A Zn atom (bonded to 4 O; 3.85 Å from the defect) at an O vacancy (charge +2; the missing O was bonded to 2 In and 1 Ga; nearest metals In at 2.1 Å, In at 2.5 Å, Ga at 2.6 Å, Ga at 3.2 Å and Zn at 3.6 Å) in reduced-density amorphous InGaZnO4 (ρ = 5.53 g cm⁻³) was studied in r2SCAN (remark: such values missed their lab check; a learned potential made the glass; includes a lasting rearrangement of the glass), where its ⁶⁷Zn quadrupolar coupling constant C_Q equals 22.4 MHz and its EFG asymmetry parameter η equals 0.15.